Simulation summary

* LaYCN₂O₂ (#156): SevenNet-l3i5 (machine-learned potential) volume per atom 16 Å^3/atom
* Ba₄N₂HCl (#166): MACE-MPA-0 (machine-learned potential) G_H 17.19 GPa, VRH Young's modulus 44.72 GPa, single-crystal elastic constant C11 63.81 GPa, single-crystal elastic constant C12 29.20 GPa, single-crystal elastic constant C13 22.93 GPa, single-crystal elastic constant C33 59.50 GPa